Simulation summary

DD-r2SCAN gives H(i)–Ag(Si) in Si (total spin moment of 1 μB in the -1 charge state and 0 μB in the -2 charge state) (remark: this level is far from its measurements) a mass-weighted displacement ΔQ between the charge states (-1/-2) of 1.57 amu^½ Å and a largest displacement of an atom between the charge states (-1/-2) of 0.10 Å.
HISS predicts that a Ru(i) center in GaN (spin magnetic moments of 1 and 0 μB in charge states +1 and 0, respectively, metastable in charge state +1) (remark: one charge is never the lowest (negative U); the spin is unsure) has a mass-weighted displacement ΔQ between the charge states (+1/0) of 1.29 amu^½ Å and a largest displacement of an atom between the charge states (+1/0) of 0.10 Å.
DD-r2SCAN predicts that H(i)–v(Ga) in ZnGaInO4 (P2/m) (cation-ordered structure, total magnetic moment 0 μB for q = 0 and 1 μB for q = -1, metastable configuration at q = 0) (remark: one charge is never the lowest (negative U); a lower electronic state was found) has a mass-weighted displacement ΔQ between the charge states (0/-1) of 3.50 amu^½ Å and a largest displacement of an atom between the charge states (0/-1) of 0.24 Å.
HISS predicts that an Al(Zr) center in m-ZrO2 (total spin moment of 2 μB in the +1 charge state and 1 μB in the 0 charge state) (remark: the same atoms are lower as another defect) has a mass-weighted displacement ΔQ between the charge states (+1/0) of 2.52 amu^½ Å and a largest displacement of an atom between the charge states (+1/0) of 0.14 Å.
HSE predicts that interstitial O atom in the vicinity of the a-SiO2/a-InGaZnO4 interface (0.4 Å into the amorphous InGaZnO4 from interface 2, bonded to 1 O + 1 Si at charge +1, bonded to 1 Si + 1 Zn at charge -2) (remark: one site in one model; the glass itself may hold the carrier; the defect moves or rebonds away from this site; not converged with the cell's size; this method missed its lab check; includes rebonding) has a mass-weighted displacement ΔQ between the charge states (0/-2) of 20.3 amu^½ Å.
DD-r2SCAN predicts that an Ir(i) center in β-Si3N4 (total spin moment of 1 μB in the +2 charge state and 2 μB in the +1 charge state) has a mass-weighted displacement ΔQ between the charge states (+2/+1) of 1.86 amu^½ Å and a largest displacement of an atom between the charge states (+2/+1) of 0.20 Å.
HSE predicts that an O vacancy near the Al2O3/4H-SiC(0001) interface (0.8 Å into the amorphous Al2O3 from interface 1, the Si face, (0001), of 4H-SiC against Al2O3, at a site bonded to 1 Al + 1 Si) (remark: one site in one model; includes a wider rearrangement of the stack; a lower structure may be missing; this method missed its lab check; includes rebonding) has a mass-weighted displacement ΔQ between the charge states (+2/0) of 14.5 amu^½ Å.
HSE gives a near-interface O vacancy in the nitrided SiO2/4H-SiC system on the polar (0001) and (000-1) faces (in a-SiO2 at a distance of 3.9 Å from interface 1, where the 4H-SiC (0001) Si face meets nitrided SiO2, position coordinated to 2 Si) (remark: one site in one model; one charge is only metastable; this method missed its lab check; includes rebonding) a mass-weighted displacement ΔQ between the charge states (+1/0) of 7.3 amu^½ Å.
HSE predicts that interstitial O atom in the vicinity of the a-HfO2/a-In3GaZn2O8 interface (0.9 Å into the amorphous HfO2 from interface 1, bonded to 2 Hf + 1 O at charge +1, bonded to 1 Hf + 1 In + 1 Zn at charge -2) (remark: one site in one model; this method missed its lab check; includes rebonding) has a mass-weighted displacement ΔQ between the charge states (0/-2) of 14.6 amu^½ Å.
HSE gives interstitial K in alpha-quartz SiO2 (P3221) (net spin 0 μB at charge +1 and 1 μB at charge 0) (remark: one charge is never the lowest (negative U)) a mass-weighted displacement ΔQ between the charge states (+1/0) of 8.97 amu^½ Å and a largest displacement of an atom between the charge states (+1/0) of 0.87 Å.
HISS gives N(i)–H(i) in monoclinic HfO2 (P2_1/c) (total spin moment of 0 μB in the 0 charge state and 1 μB in the -1 charge state) (remark: one charge is never the lowest (negative U)) a mass-weighted displacement ΔQ between the charge states (0/-1) of 4.03 amu^½ Å and a largest displacement of an atom between the charge states (0/-1) of 0.48 Å.
DD-r2SCAN gives a Cu(Si) center in 4H-SiC (at the h site of Si, total magnetic moment 3 μ_B for q = 0 and 2 μ_B for q = -1) a mass-weighted displacement ΔQ between the charge states (0/-1) of 0.79 amu^½ Å and a largest displacement of an atom between the charge states (0/-1) of 0.06 Å.
HSE06+D3(BJ) predicts that an O vacancy near the interface of amorphous HfO2 on one-layer WSe2 (z = 3.5 Å into a-HfO2 (z = 0 at interface 2), bonding neighbors: 4 Hf) (remark: one site in one model; one charge is only metastable; a lower structure may be missing; this method missed its lab check; includes rebonding) has a mass-weighted displacement ΔQ between the charge states (+2/0) of 12.7 amu^½ Å.
DD-r2SCAN gives a C(i) center in α-Al2O3 (R-3c) (spin magnetic moments of 1 and 0 μB in charge states +1 and 0, respectively, metastable in charge state +1) (remark: one charge is never the lowest (negative U); a lower electronic state was found) a mass-weighted displacement ΔQ between the charge states (+1/0) of 1.34 amu^½ Å and a largest displacement of an atom between the charge states (+1/0) of 0.10 Å.
HISS predicts that Pt on Ga's site in CuAu-I ordered InGaAs2 (P-4m2) (net spin 0 μB at charge +1 and 1 μB at charge 0) (remark: the spin is unsure) has a mass-weighted displacement ΔQ between the charge states (+1/0) of 1.88 amu^½ Å and a largest displacement of an atom between the charge states (+1/0) of 0.07 Å.
HSE gives interstitial H near the interface of amorphous Al2O3 on amorphous In3GaZn2O8 (0.2 Å into the amorphous Al2O3 from interface 2, bonded to 1 O at charge +1, bonded to 1 Ga at charge -1) (remark: one site in one model; one charge is only metastable; its depth differs with its charge; this method missed its lab check; includes rebonding) a mass-weighted displacement ΔQ between the charge states (+1/-1) of 16.2 amu^½ Å.